{"formula": "CoPt2", "sg": "No. 194", "xc": "r2SCAN meta-GGA", "weighted surface energy γ̄ (Wulff shape) [J/m²]": 1.46, "percentage of total facet area from the dominant form in the equilibrium morphology [%]": 44, "flatness of the Wulff construction": 1.69, "Wulff shape elongation": 1, "sphericity of the equilibrium crystal shape": 0.85, "formation energy of a 5-nanometer particle [eV per atom]": 0.090}
{"formula": "PbSn7Te8", "sg": "No. 225", "xc": "r²SCAN+rVV10", "weighted surface energy γ̄ (Wulff shape) [J/m²]": 0.37, "flatness of the Wulff construction": 1, "Wulff shape elongation": 1, "sphericity of the equilibrium crystal shape": 0.95, "formation energy of a 5-nanometer particle [eV per atom]": -0.213}
{"formula": "NaNi2Al2SbSi2O12", "sg": "P-1", "xc": "r²SCAN+U", "weighted surface energy γ̄ (Wulff shape) [J/m²]": 0.45, "percentage of total facet area from the dominant form in the equilibrium morphology [%]": 77, "flatness of the Wulff construction": 6.94, "Wulff shape elongation": 1.03, "formation energy of a 5-nanometer particle [eV per atom]": -2.427}
{"formula": "NaLi2TaSi4O12", "sg": "P21", "case": "face: (1 0 0)", "xc": "r2SCAN meta-GGA", "weighted surface energy γ̄ (Wulff shape) [J/m²]": 0.28, "percentage of total facet area from the dominant form in the equilibrium morphology [%]": 86, "proportion of the equilibrium crystal habit covered by {100} faces [%]": 6}
{"formula": "Hg4CdTe5", "sg": "Ima2", "xc": "r²SCAN+rVV10", "weighted surface energy γ̄ (Wulff shape) [J/m²]": 0.16, "flatness of the Wulff construction": 1.26, "formation energy of a 5-nanometer particle [eV per atom]": -0.105}
{"formula": "KTi5As6", "sg": "No. 166", "xc": "r2SCAN meta-GGA", "weighted surface energy γ̄ (Wulff shape) [J/m²]": 0.73, "percentage of total facet area from the dominant form in the equilibrium morphology [%]": 48, "flatness of the Wulff construction": 1.32, "Wulff shape elongation": 1, "sphericity of the equilibrium crystal shape": 0.86, "formation energy of a 5-nanometer particle [eV per atom]": -0.814}
{"formula": "KYZrO4", "sg": "No. 113", "xc": "DFT (PBEsol)", "weighted surface energy γ̄ (Wulff shape) [J/m²]": 0.54, "percentage of total facet area from the dominant form in the equilibrium morphology [%]": 63, "flatness of the Wulff construction": 3.38, "Wulff shape elongation": 1, "sphericity of the equilibrium crystal shape": 0.72, "formation energy of a 5-nanometer particle [eV per atom]": -3.058}
{"formula": "Tl3AsTe3", "sg": "No. 198", "xc": "r²SCAN+rVV10", "weighted surface energy γ̄ (Wulff shape) [J/m²]": 0.32, "flatness of the Wulff construction": 1, "Wulff shape elongation": 1, "sphericity of the equilibrium crystal shape": 0.95, "formation energy of a 5-nanometer particle [eV per atom]": -0.150}
{"formula": "GaTi21O11", "sg": "No. 160", "xc": "r2SCAN meta-GGA", "weighted surface energy γ̄ (Wulff shape) [J/m²]": 1.25, "percentage of total facet area from the dominant form in the equilibrium morphology [%]": 59, "flatness of the Wulff construction": 2.8, "Wulff shape elongation": 1, "sphericity of the equilibrium crystal shape": 0.72, "formation energy of a 5-nanometer particle [eV per atom]": -1.797}
{"formula": "Zr2SnGeSbTe", "sg": "No. 99", "xc": "r2SCAN meta-GGA", "weighted surface energy γ̄ (Wulff shape) [J/m²]": 0.53, "percentage of total facet area from the dominant form in the equilibrium morphology [%]": 63, "flatness of the Wulff construction": 3.46, "Wulff shape elongation": 1, "sphericity of the equilibrium crystal shape": 0.72, "formation energy of a 5-nanometer particle [eV per atom]": -0.572}
{"formula": "Rb2Si4O9", "sg": "No. 157", "xc": "r²SCAN+rVV10", "remark": "with most of the surface rearranged", "weighted surface energy γ̄ (Wulff shape) [J/m²]": 0.34, "percentage of total facet area from the dominant form in the equilibrium morphology [%]": 86, "flatness of the Wulff construction": 1, "formation energy of a 5-nanometer particle [eV per atom]": -2.772}
{"formula": "RbMo2O4", "sg": "No. 15", "xc": "r2SCAN meta-GGA", "weighted surface energy γ̄ (Wulff shape) [J/m²]": 0.57, "percentage of total facet area from the dominant form in the equilibrium morphology [%]": 53, "flatness of the Wulff construction": 2.68}